Simulation summary

With r²SCAN, we obtain for Li5CuS3 (C2/c) a ΔEf of -1.28 eV per atom.
With HSE06, we obtain for Ni15O16 (R-3m) a size of the largest magnetic moment inside any nickel atomic sphere of 1.69 Bohr magnetons.
Calculations on ZrAuZn2 (Cmcm) with r²SCAN yield a ρλ product along the least favorable axis of 20.2 ×10⁻¹⁶ Ω m².
Calculations on MnAl2Br2Cl6 (C2/m) with r2SCAN+U+rVV10 yield a closest Al–Cl contact distance of 2.10 angstrom, a closest Al–Br contact distance of 2.32 angstrom and a closest Mn–Cl contact distance of 2.55 angstrom.